Computed values

Calculations on the Zr3CuS (0 2 3) surface (Cmcm) with r²SCAN yield a work function φ of 3.9 eV.
With r²SCAN, we obtain for the Fe3Pd2 (1 0 1) surface (I4/mmm) a work function φ of 4.3 eV.
Calculations on the (100) surface of Sc6Rh2In (Immm) with r²SCAN yield a work function φ of 2.9 eV.
With r²SCAN, we obtain for the Ni2Ga3 (01-11) surface (P-3m1) (no spin) a work function φ of 4.5 eV.
Calculations on the Hf3FeN (0 2 3) surface (Cmcm) with r²SCAN yield a work function φ of 3.9 eV.
With LDA, we obtain for the (102) surface of ThCr2Si2C (P4/mmm) (no spin) a work function φ of 4.2 eV.
Calculations on the Ta4NiB (1 0 1) surface (P4/nbm) (no spin) with r²SCAN yield a work function φ of 4.0 eV.
With r2SCAN+rVV10, we obtain for the L12 NbZn3 (3 1 0) surface a work function φ of 4.1 eV.
With r²SCAN, we obtain for the Ta2Mo5 (10-10) surface (R-3m) a work function φ of 4.0 eV.
Calculations on the ScNb4C4 (0 0 1) surface (I4/m) with r²SCAN yield a work function φ of 3.6 eV.
With r²SCAN, we obtain for the Sc5C (01-12) surface (R-3m) a work function φ of 3.2 eV.
With LDA, we obtain for the (10-10) surface of Y3SiN2 (P63/mmc) a work function φ of 2.9 eV.
Calculations on the L12 Cu3Au (2 2 1) surface (Pm-3m) with RPBE yield a work function φ of 4.5 eV.
With r²SCAN, we obtain for the (10-1) surface of ScHf5N6 (C2/m) a work function φ of 2.0 eV.
Calculations on the Fe8Co (1 1 0) surface (I4/mmm) with r²SCAN yield a work function φ of 4.9 eV.
Calculations on the Zr2N (3 1 0) surface (P4_2/mnm) with r2SCAN+rVV10 yield a work function φ of 3.8 eV.
With r²SCAN, we obtain for the Pr3Si2 (1 0 0) surface (P4/mbm) a work function φ of 2.8 eV.
With r²SCAN, we obtain for the V6Ni16Si7 G-phase (1 0 0) surface a work function φ of 4.9 eV.
Calculations on the 1T-SiTe2 (10-11) surface with r2SCAN+D4 yield a work function φ of 5.3 eV.
Calculations on the (10-17) surface of Tm2InTe (R-3m) with r²SCAN yield a work function φ of 4.0 eV.
Calculations on the (041) surface of Ti2Zn5Ge (Pbam) with r²SCAN yield a work function φ of 4.4 eV.
With r²SCAN, we obtain for the ZrNb2Al4 (1 1 2) surface (I4/mmm) a work function φ of 4.2 eV.
Calculations on the ZrCuGe2 (1 1 3) surface (P4/nmm) with r²SCAN yield a work function φ of 4.1 eV.
Calculations on the CeRuRh (1 2 1) surface (Imma) with r²SCAN yield a work function φ of 3.3 eV.